Task: estimate the HSE06 on r2SCAN geometries result for an H atom (of a hydroxyl; nearest O at 1.011 and 1.63 Å; its O has In at 2.10 Å (which has 5 O), Ga at 2.22 Å (5 O), In at 2.28 Å (7 O)) at interstitial H (charge -1; as a hydroxyl; nearest metals In at 2.4 Å, Zn at 2.5 Å, Ga at 2.6 Å, Zn at 2.9 Å and In at 3.0 Å) in InGaZnO4 (amorphous) (remark: such values missed their lab check, which had only other elements; a learned potential made the glass; the structure isn't a minimum in HSE06; it may ionize in a larger cell; metals trap two of the electrons, and in HSE06 such forms are almost never as stable as charge +1).
Answer: C_Q(²H) 0.172 MHz and electric-field-gradient (EFG) asymmetry η 0.12